We ran r²SCAN+rVV10 on an otherwise bare TiC(100) slab with adsorbed ethanethiol (molecular adsorption, coverage 0.82 nm⁻²) (remark: at best metastable, as a reacted form is lower in r2SCAN+rVV10) and found that its shortest bond length between an S atom of the adsorbate and an Ti atom of the surface is 2.70 Å.